Computed values

When Na₂ZnSiTe₄ (C2) is calculated with r2SCAN+rVV10, the mean atomic volume is 30.7 Å³ per atom. When Ti₃AlH (Pm-3m) is calculated with r2SCAN, the density ρ is 4.24 g cm⁻³, the E_hull (compound itself excluded from the hull) is -17 meV per atom, the cohesive energy (E_coh) is 4.40 eV/atom and the DOS at E_F is 0.80 per eV per atom. We ran r2SCAN+rVV10 on LaIn₃Te₄ (Pm-3m) and found that its magnetic moment per atom is 0.00 μB per atom. We ran r2SCAN, on the structure from HSE06 on Al₂O₂(O₂) (C2/m) and found that its optical relative permittivity at the r²SCAN level is 2.90. When InWO₃ (Pm-3m) (wavelength: 633, thickness: 10) is calculated with PBEsol, from the optical spectrum, the conduction-electron plasma energy is 5.16 eV. We ran optB86b-vdW on KSrSF (P4/mmm) and found that its density ρ is 2.99 g cm⁻³ and its E_hull (compound itself excluded from the hull) is 151 meV per atom. We ran r2SCAN on AgYS2 (I41md) and found that its average electron effective mass is 0.29 mₑ. We ran HSE06 on KScS2 (R-3m) and found that its calculated direct gap E_g^dir is 3.72 eV. When Ti₂Bi₂N (P-3m1) is calculated with r2SCAN, the formation energy from the elements is -0.83 eV/atom. We ran r2SCAN, from the Fermi surface on LiNbPd₆ (P4/mmm) and found that its ⟨ω_p⟩ is 3.91 eV. We ran r2SCAN on Na₇LiO₄ (P4₂/mmc) and found that its mean atomic volume is 13.2 Å³ per atom. When Ba2BiNbO6 (R-3) is calculated with HSE06, the mean atomic volume is 15.7 Å³ per atom.